ordinary bond between two C atoms close to where SiO2 meets the polar faces of 4H-SiC (interface model 4), 1.1 Å into the 4H-SiC from interface 1, the Si face, (0001), of 4H-SiC against SiO2, total charge +1, reaction: among the atoms of C-H-C, a step that breaks C-H and forms C-C and O-H; r2SCAN + harmonic transition-state theory (remark: one path at one site in one model; a more direct path may be much lower; the products have a lower arrangement; only H's modes are counted; no tunnelling; not checked against measurements); H/D KIE for the reverse step at 125 °C: 3.7; H/D KIE for the reverse step at 400 °C: 2.2